{"formula": "Ta2TiMo9", "sg": "Immm", "xc": "HSE", "mean atomic volume [Å³ per atom]": 15.8}
{"formula": "Cu3Au-type PdCu3", "case": "+2% [001] uniaxial strain", "xc": "vdW-DF", "N(E) within ~0.2 eV of EF [states/eV per atom]": 0.350, "average band velocity magnitude at EF [10⁵ m/s]": 7.539}
{"formula": "Ag2CuInS4", "sg": "C2", "xc": "PET-OMat-S (machine-learned potential)", "mean atomic volume [Å³ per atom]": 22.5}
{"formula": "Sc2Rh4GaAl", "sg": "P4/mmm", "xc": "MACE-MPA-0 (machine-learned potential)", "mean atomic volume [Å³ per atom]": 15.1}
{"formula": "ZrRuCoGe", "sg": "F-43m", "xc": "PET-OMat-S (machine-learned potential)", "formation energy from the elements [eV/atom]": -0.44}
{"formula": "SiSb4Te7", "sg": "P-3m1", "case": "ε_biax = -2.4% in the (0001) plane", "xc": "rev-vdW-DF2", "calculated VBM–CBM gap [eV]": 0.00}
{"formula": "C14H14Cl2HgN2O", "sg": "P-1", "xc": "r²SCAN", "remark": "doubtful", "average electron effective mass [mₑ]": 3.69}
{"formula": "Mn3Pd7", "sg": "C2/m", "case": "NM calculation", "xc": "DFT-LDA", "N(E) within ~0.4 eV of EF [states/eV per atom]": 1.669}